Calculated properties

Task: estimate the rev-vdW-DF2 result for CH3CCH3 adsorbed on Al/Cu-terminated η2-CuAl(001) (axes b < c < a).
Answer: shortest C-Al distance (adsorbate C, surface Al) 2.08 Å, C-H bond length of the adsorbed species 1.11 Å and C–C bond distance in the adsorbate 1.53 Å

Q: What does rev-vdW-DF2 give for CH3CH adsorbed on Al-terminated Ni2Al3(10-11)?
A: The shortest C-Al distance (adsorbate C, surface Al) is 2.03 Å, the longest carbon-hydrogen bond length in the adsorbate is 1.11 Å and the C–C bond distance in the adsorbate is 1.52 Å.